We ran r2SCAN+rVV10 on copper indium gallium telluride (CuInGa4Te8) (No. 111) (at T = 600 K) and found that its 50% quantile of the κL-weighted phonon frequency distribution for a 100 nm grain size is 36 cm-1 and its 90% quantile of the κL-weighted phonon frequency distribution for a 100 nm grain size is 69 cm-1.

When strontium silver gold oxide (Sr2AgAuO4) (No. 12) (at T = 600 K) is calculated with r2SCAN, the 50% quantile of the κL-weighted phonon frequency distribution for a 100 nm grain size is 68 cm-1 and the 90% quantile of the κL-weighted phonon frequency distribution for a 100 nm grain size is 310 cm-1.